CsRbNa2Se2 (P4mm) | TASK | calculated minimum direct energy gap 4.706 eV
Li2SrO2 (P-3m1) | B1WC | calculated minimum direct energy gap 5.774 eV
ZnCN2 (R-3m), -2.4% (11-20) biaxial strain | HSE06 | calculated minimum direct energy gap 4.719 eV
Ba2Nb2O7 (C2/m) | HSE06 | calculated minimum direct energy gap 5.910 eV